Simulation summary

HfZrO4 (Pc), N on O's site next to Si on Hf's site, polar orthorhombic phase, Hf and Zr in alternate (001) planes, charge 0, spin 1/2, on the O site with 2 Hf and 1 Zr at a mean 2.11 Å, about C1 symmetry by DD-PBE0 on HSE06 geometries (remark: this charge is never the stable one) -> combined contribution of all hafnium atoms to the net spin magnetisation 0.00 electrons, combined contribution of all nitrogen atoms to the net spin magnetisation 0.84 electrons, combined contribution of all oxygen atoms to the net spin magnetisation 0.18 electrons, combined contribution of all silicon atoms to the net spin magnetisation -0.01 electrons, combined contribution of all zirconium atoms to the net spin magnetisation -0.01 electrons
Ir(111) with no preadsorbed species, band of the bend of CH bonded to two C and Co (mixed with the C-C stretch of CH bonded to two C and Co; the 4th highest in wavenumber of 6 such; 2 modes per cell) at the reacting site after the step CoCp(CO)2 → Co(C5H5)(CO)* + CO*, supercell cross-section 1.0 nm² by GGA-PBEsol (remark: not checked against measurements; the product may have lower forms) -> IIR per cell (E ⊥ surface) 0.5 km/mol
CuAl₂ (θ phase) (211) twin boundary with Mg on Al sites, solute on the Al site 1.1 Å away from the interface plane, boundary area of 0.74 nm² per solute atom by r²SCAN (remark: not checked against measurements) -> solute segregation energy, referenced to a substitutional site in bulk CuAl₂ (negative values favour segregation) -0.30 eV
bare m-HfO₂(001) surface, surface Hf atom (bonded to 6 O, and to C of the adsorbate; 1.2 Å below the adsorbate-free surface's top heavy atom) beside intact adsorbed CO, coverage = 0.95/nm2 by r²SCAN ΔSCF on r²SCAN+rVV10 geometries (remark: its lab check passed, but had no case like this; the surface is metastable, as it has a lower form; its calibration, in a metal, may not carry over; a bond of the surface opens; less sure for a transition metal in a compound) -> Hf 4f7/2 BE (vs. E_vac of the adsorbate-free surface, one-point calibration to experiment) 21.86 eV
In-Ga-O in the amorphous phase (In:Ga at. ratio 1:5), Ga atom (bonded to 5 O at 1.86 to 2.02 Å) (the 2nd highest in coupling of 3 such), quenched sample no. 7, free of defects by r²SCAN with semicore states (remark: such values missed their lab check; a learned potential made the glass) -> ⁷¹Ga C_Q 12.0 MHz
m-ZrO₂, Nb incorporated on the Zr sublattice paired with La incorporated on the Zr sublattice (NbZr–LaZr), minimum-energy configuration at every charge state by HSE (remark: the supercell may bias an open shell's anisotropy; not checked against measurements) -> linear strain dependence of the formation energy under in-plane biaxial tension on (001), defect charge -1, Fermi level pinned at the valence band edge -240 meV/%, formation energy change per unit tensile strain under [100] uniaxial stress, q = -1, EF at the valence band maximum -99 meV/%
beta-Ga₂O₃ (C2/m), Mg incorporated on the Ga sublattice paired with C incorporated on the O sublattice (MgGa–CO), defect charge 0, electron spin 1/2, O site with 3 O–Ga bonds averaging 1.91 Å and Ga site with 6 Ga–O bonds averaging 2.00 Å, symmetry approx. C1 by DD-PBE0 on HSE06 geometries -> combined contribution of all carbon atoms to the net spin magnetisation 0.71 electrons, combined contribution of all gallium atoms to the net spin magnetisation 0.04 electrons, combined contribution of all magnesium atoms to the net spin magnetisation 0.03 electrons, combined contribution of all oxygen atoms to the net spin magnetisation 0.22 electrons
Al₃GaP₄ (P4̄3m), interstitial Ni atom (Niᵢ), chemically ordered alloy by r²SCAN with HSE06 band edges (remark: a lower state may be missing; such peaks were too low in GaN) -> free-to-bound emission peak (radiative electron capture, initial q = +1) 1.45 eV
single fluorine adatom on a bare NiAl(110) surface by transition-state theory on rev-vdW-DF2 with r²SCAN+rVV10's prefactor (remark: the same calculation in r2SCAN+rVV10 missed its lab check on barriers; only a scale, as the barrier is under 3 kT) -> site-to-site jump frequency per path along the easiest direction at 100 °C 1.5e+11 s⁻¹, site-to-site jump frequency per path along the easiest direction at 250 °C 3.3e+11 s⁻¹, site-to-site jump frequency per path along the easiest direction at 400 °C 5.2e+11 s⁻¹
alpha-cristobalite SiO₂ (101) surface carrying 4.9 × 10¹⁴ single silanols/cm², band of the Si-O stretch of O bonded to Ga and Si (mixed with the Ga-O stretch of O bonded to Ga and Si; one mode per cell) at the reacting site before the step Ga-O-H* + HfCl4 → Ga-O-HfCl3* + HCl (earlier: GaMe3 binds at O-H and loses Me as CH4, then H2O replaces the grafted group's Me with OH, releasing CH4 (twice)), supercell cross-section 1.6 nm² by rev-vdW-DF2 (remark: such values missed their lab check in r2SCAN+rVV10) -> band position (harmonic approximation) 1029 cm^-1
bixbyite In2O3 (Ia-3), Ga on In's site next to Mo on In's site, charge +1, spin 1, on the In site with 6 O at a mean 2.18 Å and the In site with 6 O at a mean 2.19 Å, about C1 symmetry, nucleus: O with 1 Mo at 2.00 Å, 1 Ga at 2.24 Å and 2 In at 2.24 to 2.27 Å, 2.0 Å from the atom with the most spin by HSE -> ¹⁷O A_iso 1.29 MHz, anisotropic part b of the ¹⁷O hyperfine interaction (A∥ = a_iso + 2b) -3.14 MHz, site spin magnetisation (Voronoi-cell integration) 0.040 electrons, l = 1 component of the spin population in the atom's PAW sphere 0.002 electrons
C (Fd3̄m), substitutional Bi impurity (BiC), charge 0, 1 unpaired e⁻, defect conc. 1E20/cm³ by HSE06 (partly with r²SCAN force constants) + T-matrix and Boltzmann transport (remark: the same calculation in r2SCAN missed its lab check; leaves out scattering by the defect's spin or reorientation; from a small supercell, whose images affect the defect strongly) -> reduction in lattice thermal conductivity at 300 K 85 %, excess thermal resistivity at 300 K 2.2 m K/kW
Ti on Ga's site with added H near the interface of amorphous Al2O3 on β-Ga2O3(-201), 2.3 Å into β-Ga₂O₃ from interface 1 by HSE (remark: one site in one model; one charge is only metastable; its depth differs with its charge; not checked against measurements) -> charge transition level (CTL) +1/0 with the β-Ga₂O₃ VBM set to zero 4.82 eV, charge transition level (CTL) +1/-1 with the β-Ga₂O₃ VBM set to zero 4.43 eV
O interstitial near the Al₂O₃/GaN(0001) interface, 0.1 Å into the amorphous Al2O3 from interface 2, the N face, (000-1), of GaN against Al2O3, bonded to 3 Al at charge 0, bonded to 3 Al at charge -2 by TASK (remark: one site in one model; includes a wider rearrangement of the stack; the defect moves or rebonds away from this site; not converged with the cell's size; its depth differs with its charge; the same calculation in HSE06 missed its lab check) -> 0/-2 CTL relative to the GaN VBM 0.79 eV
α-Al₂O₃ (R3̄c), interstitial H atom paired with Mg incorporated on the Al sublattice (Hᵢ–Mg_Al), net magnetization 2 μB (q = +2), 1 μB (q = +1) by DD-r²SCAN (remark: it has rearranged away from the named sites; one charge is never the lowest (negative U)) -> (2+/+) defect level above the top of the valence band 1.56 eV, (2+/+) defect level below the bottom of the conduction band 8.59 eV
CuI (F-43m), in tension along [110], other stresses relaxed by GGA-PBEsol -> true axial stress σt under 1% tensile strain 0.45 GPa, true axial stress σt under 2.5% tensile strain 1.15 GPa, true axial stress σt under 5% tensile strain 2.25 GPa, true axial stress σt under 7.5% tensile strain 3.23 GPa, true axial stress σt under 10% tensile strain 4.08 GPa, true axial stress σt under 12.5% tensile strain 4.76 GPa
bare Co(0001), band of the antisymmetric C-H stretch of CH3 bonded to C (2 modes per cell) at the reacting site after the step EtSH → SEt* + H* (EtSH dissociates at a bond to H), 0.8 nm² cell by GGA-PBEsol (remark: not checked against measurements; the product may have lower forms) -> IIR per cell (E ⊥ surface) 4.8 km/mol
the gas-phase abstraction RhH(PF3)4 + O → Rh(PF3)4 + OH by ωB97X-D3(BJ) -> Hirshfeld charge q(Rh) in the first product -0.02 e, O-H distance (new bond, second product) 0.98 angstrom, second-product Mayer bond order for the newly created O–H bond 0.99, Hirshfeld atomic charge of O in the second reaction product -0.17 e
formation of cyclo[CH(SiI)CHCHCHCH]* and I* from cyclo[CH(SiI₂)CHCHCHCH]* on the CoSi₂(110) facet with Co/Si termination by RPBE//rev-vdW-DF2 (remark: no saddle, as the path falls straight to the products; the top lies below the separated reactants or products) -> barrier along the proposed path, relative to the adsorbed reactant -0.24 eV
4H-SiC (P6₃mc), interstitial F atom paired with vanadium incorporated on the Si sublattice, 4H polytype, charge -1, spin 1/2, on the hexagonal site of Si, about Cs symmetry, nucleus: Si with 4 C at 1.85 to 1.90 Å, 3.1 Å from the atom with the most spin, mean of 2 alike by r²SCAN on HSE06 geometries (remark: the isotropic part lacks core polarization) -> ²⁹Si isotropic hf coupling (Axx + Ayy + Azz)/3 -30.0 MHz, silicon-29 dipolar hyperfine coupling constant (A∥ − A_iso)/2 -1.72 MHz
CH₂ on the hfac-covered Ru(0001) surface (1.3 hfac nm⁻²), 1.59 nm² cell, hfac: hexafluoroacetylacetonate by rev-vdW-DF2 (remark: this method missed its lab check on clean surfaces) -> ΔEf [CH₄(g)/H₂(g) reference] 0.35 eV
aqueous Ge(OH)₃-OSiH₃ + HF reaction (Ge–O cleavage, SiGe oxide cluster model), microsolvated by 6 extra waters, 1 mol/L etchant, associative route by ωB97M-V/C-PCM//B3LYP-D4 (remark: this method missed its lab check) -> ΔG of the product complex vs. separated reactants (25 °C) 24.8 kJ/mol
the reaction Al(CH3CH(CH2)CH3)2F* → Al(CH3CH(CH2)CH3)F* + CH3CH(CH2)CH3* on Al-terminated Ni2Al3(10-11) by r²SCAN+rVV10//rev-vdW-DF2 (remark: this method puts whole depositions too far uphill) -> reaction energy at infinite separation of the adsorbed species -0.26 eV
Pt-for-Zr substitution in amorphous Ru₅₀Zr₅₀, averaged over sites by RPBE on r²SCAN geometries (remark: not checked against measurements; a learned potential made the glass; some hops end in hardly any well; only 1 site gave a value; sites were chosen for an easy hop of the host's atom) -> Em (hop into adjacent Zr vacancy) 0.43 eV
interstitial H near the interface of amorphous Al2O3 on bixbyite In2O3(001), 0.6 Å into the amorphous Al2O3 from interface 2, bonded to 1 O at charge +1, bonded to 2 Al at charge -1 by TASK (remark: one site in one model; one charge is only metastable; its depth differs with its charge; the same calculation in HSE06 missed its lab check) -> ε(+1/-1) relative to the valence band maximum of bixbyite In₂O₃ 3.42 eV
MoCl₅ on pristine rutile-type TiO₂(110), molecular adsorption, coverage 0.87 nm⁻² by RPBE-D3//r²SCAN+rVV10 (remark: not checked against measurements; depends on the slab's thickness; at best metastable, as a reacted form is lower in r2SCAN+rVV10) -> adsorption energy E_ads (negative = exothermic) -0.85 eV
H/Si(110) at a coverage of one H on every top-layer Si atom, etch step (*Si)(*SiH)2SiF + HF(g) + H2O(g) → (*Si)(*SiH)SiF2 + *SiH2 + H2O(g) (HF breaking the Si-Si chain bond, with H2O as the proton's relay), supercell cross-section 1.25 nm² by RPBE//r²SCAN+rVV10 (remark: r2SCAN+rVV10 missed its lab check on barriers; a lower path may exist) -> barrier height ΔE‡ above the adsorbed pre-reaction complex 2.16 eV, transition-state energy minus the sum of the isolated reactant energies 1.78 eV, reverse activation energy relative to the adsorbed products 1.57 eV
zinc and tungsten co-doped ZrO₂, antipolar orthorhombic phase (Pbca), at 3.12% and 3.12% of cation sites, respectively, cell and ions relaxed to zero stress, single Zr₃₀ZnWO₆₄ SQS cell by r²SCAN+rVV10 -> V/N_cation 33.46 Å^3
Ge (Fd-3m), ordered alloy with Sn on 1 of 16 Ge sites, neutral Ge15Sn cell of symmetry F-43m, in shear on (111) along [11-2], other stresses relaxed by RPBE -> true shear stress at a shear strain of 1.4% 0.46 GPa, true shear stress at a shear strain of 3.5% 1.11 GPa, true shear stress at a shear strain of 7% 2.12 GPa, true shear stress at a shear strain of 10.5% 3.00 GPa, true shear stress at a shear strain of 14% 3.72 GPa, true shear stress at a shear strain of 17.5% 4.23 GPa
nitrided SiO2 on 4H-SiC(11-20), N atom (bonded to 1 C at 1.55 Å and 2 Si at 1.78 to 1.80 Å; bonded to the added C; 0.9 Å into the 4H-SiC from the interface) at C on Si's site (charge 0; 0.9 Å into the 4H-SiC from the interface) in a stack by PBEsol ΔSCF on HSE06 geometries (remark: atoms' shifts narrowly missed their lab check; one small model of the interface) -> N 1s BE (vs. 4H-SiC VBM, calibrated to one measured line) 397.13 eV
MgZnO₂(Pmc21):In_Zn 12.5%, 2.6×10²¹ cm⁻³, ordered alloy, neutral dopants in a periodic supercell, undoped r2SCAN lattice parameters, without SOC by TASK on r²SCAN geometries (remark: not checked against measurements; the mass is rough, as the band is strongly mixed) -> Fermi velocity relative to that of the undoped band, corrected for supercell zone folding 0.95
PH adsorbed on Al/Ru-terminated RuAl(110) by rev-vdW-DF2 -> smallest bond length between P of the adsorbate and Ru of the surface 2.31 angstrom, smallest bond length between P of the adsorbate and Al of the surface 2.55 angstrom, d_P–H of the adsorbed species 1.47 angstrom